Simulation summary

| Compound | Case | Functional | Remark | Result |
|---|---|---|---|---|
| diffusion of Ge along the (11-22)[1-100] symmetric tilt GB in hcp Ru | - | RPBE | the same calculation in r2SCAN missed its lab check | energy of the substitutional Ge above the most stable state of Ge there 0.00 eV; energy of the pair of substitutional Ge and a vacancy on Ru sites above the most stable state of Ge there 1.74 eV |
| germanium diffusion along the CSL heterointerface of Rh(111) and O-terminated low-quartz SiO2(0001) | surface cell ratio 13:4, misorientation 13.9°, ε1 = -1.5% and ε2 = -1.5% in SiO2 | RPBE | the same calculation in r2SCAN missed its lab check; an idealized interface | energy of the substitutional Ge above the most stable state of Ge there 0.00 eV; energy of the pair of substitutional Ge and a vacancy on Rh sites above the most stable state of Ge there 0.06 eV |